DFT results

Formula	Space group	Case	Theory	Remark	Formation energy [eV]
ordered Ga₀.₅Al₀.₅P	P4̄m2	neutral gallium self-interstitial, 32-atom supercell, elemental reference states	PBEsol	doubtful: it includes the strain energy of another functional's geometry	3.38
LaGaTe₃	P3m1	neutral tellurium self-interstitial, 35-atom supercell, elemental reference states	optB88-vdW	doubtful: it includes the strain energy of another functional's geometry	1.29